Simulation summary

r2SCAN meta-GGA run on Nb6MoW2Pt3 (space group Immm) finished: volume = 17 Å³/atom
r2SCAN meta-GGA run on CaMgSbH (space group P4/nmm) finished: volume = 21 Å³/atom